[r2SCAN meta-GGA] GdCuO3 (R-3c): average Gd vibrational frequency ω_av = 114 cm⁻¹, average Cu vibrational frequency ω_av = 281 cm⁻¹, average O vibrational frequency ω_av = 392 cm⁻¹
[r2SCAN+U and HSE06] Co2V2O7 (P21/c): centre of the most intense infrared absorption band = 789 cm⁻¹, highest infrared intensity among the vibrational modes = 2048 km/mol, sum of infrared (IR) band intensities = 9321 km/mol, largest ω_LO among the polar modes = 986 cm⁻¹
[r2SCAN+SOC] ZrBaO3 (Imma), electrons in the conduction band: Seebeck coefficient α for a doping density of 1e+18/cm³ at 900 K = -698 μV/K, Seebeck coefficient α for a doping density of 1e+19/cm³ at 900 K = -500 μV/K, Seebeck coefficient α for a doping density of 1e+20/cm³ at 900 K = -306 μV/K, Seebeck coefficient α for a doping density of 1e+21/cm³ at 900 K = -136 μV/K
[r2SCAN meta-GGA] Ga2S3 (Imm2), at 600 K: third-order force as a percentage of the second-order force for classical thermal displacements = 25, percentage contribution of four-phonon processes to the scattering of heat-carrying phonons = 19, wave-like tunneling share of κ_L in percent = 2
[r2SCAN meta-GGA] AgH3C5O3S (P-1), temperature: 300 K: median velocity of phonons carrying heat along the worst-conducting direction = 1.0 km s⁻¹, median lifetime of phonons carrying heat along the worst-conducting direction = 8.3 ps
[r2SCAN+SOC] ZnLa6Ge2S14 (P3), electrons in the conduction band: Seebeck coefficient α for a doping density of 1e+18/cm³ at 900 K = -696 μV/K, Seebeck coefficient α for a doping density of 1e+19/cm³ at 900 K = -498 μV/K, Seebeck coefficient α for a doping density of 1e+20/cm³ at 900 K = -301 μV/K, Seebeck coefficient α for a doping density of 1e+21/cm³ at 900 K = -114 μV/K
[r2SCAN+rVV10] BiF5 (I4/m): mean on-site interatomic force constant (IFC) for Bi = 615 N/m, mean on-site interatomic force constant (IFC) for F = 135 N/m
[r2SCAN and HSE06] SrCaN2 (C2/m): clamped-ion dielectric permittivity ε(∞) = 5.51, ionic dielectric constant = 6.29, optical index n = 2.35, Δn = 0.288, sub-bandgap reflectance = 0.162, electronic polarizability = 11.4 Å³ per formula unit
[r2SCAN meta-GGA] Ca4P2O (I4/mmm): clamped-ion dielectric permittivity ε(∞) = 6.49, ionic dielectric constant = 18.6, optical index n = 2.55, Δn = 0.087, sub-bandgap reflectance = 0.190, electronic polarizability = 23.4 Å³ per formula unit
[r2SCAN+SOC] AgKSe (P4/nmm) (remark: The undoped crystal's own electrons and holes change the coefficient by 10 μV/K or more up to 10¹⁸ per cm³ at 900 K, and the second set's often at heavier doping and lower temperature too. Those values hang on the gap, and on giving electrons and holes the same relaxation time. r2SCAN usually makes a gap too narrow. HSE06 gives these bands a gap of 1.34 eV): intrinsic conductivity per unit relaxation time (σ/τ) at T = 600 K = 0.00085 ×10¹⁸ per Ω m s, intrinsic conductivity per unit relaxation time (σ/τ) at T = 900 K = 0.028 ×10¹⁸ per Ω m s
[r2SCAN+rVV10] ordered AgAlTe1.5S0.5 (C2): V/N = 27.6 Å³ per atom
[r2SCAN+U] FeCu2F6 (P21/c), temperature: 300 K: lattice thermal conductivity κ_L of an individual 100 nm crystallite along the a axis = 2.3 W/(m·K), b-axis κ_ph within one 100 nm crystallite = 1.9 W/(m·K), intragranular κ_lat along the c axis (grain size 100 nm) = 3.3 W/(m·K)
[r2SCAN+SOC] InCu2BSe4 (I-4) (remark: The undoped crystal's own electrons and holes change the coefficient by 10 μV/K or more up to 10¹⁸ per cm³ at 900 K, and the second set's often at heavier doping and lower temperature too. Those values hang on the gap, and on giving electrons and holes the same relaxation time. r2SCAN usually makes a gap too narrow. HSE06 gives these bands a gap of 1.63 eV): intrinsic carrier concentration n_i at T = 600 K = 4.5e+15 cm^-3, intrinsic carrier concentration n_i at T = 900 K = 1.9e+17 cm^-3
[r2SCAN meta-GGA] CaAlB3O7 (Cmme): centre of the most intense infrared absorption band = 1242 cm⁻¹, highest infrared intensity among the vibrational modes = 2142 km/mol, sum of infrared (IR) band intensities = 10766 km/mol, largest ω_LO among the polar modes = 1400 cm⁻¹
[r2SCAN meta-GGA] PbCuDy (P63mc): plasma frequency along the a axis = 2.3 eV, Drude plasma energy ħω_p in the c direction = 1.4 eV
[r2SCAN meta-GGA] RePbO4Cl (Pmn21): formation energy relative to the convex hull = 0.0 meV/atom, atomisation energy per atom = 4.97 eV per atom, volumetric mass density = 6.71 g/cm³, ΔE_f with SOC = -1.617 eV per atom